DFT results

Calculations on P substituting for S (site 1 of 4) in TaSn3S8 (P2/m) (1 in 16) with rVV10 yield a substitutional energy of 1.97 eV. Calculations on substitutional In on the Sb site in HfTiSb (P4/nmm) (1/8 substitution) with PET-OMAD-S (machine-learned potential) yield a substitutional energy of 1.16 eV.